Simulation summary

Formula	Symmetry	Theory	Inserted Li per f.u.
Li2NiMn2TiO8	C2/m	the filling of voids (a learned potential's choice of filling)	2
RaVF₆	R3̄m	the filling of voids (a learned potential's choice of filling)	1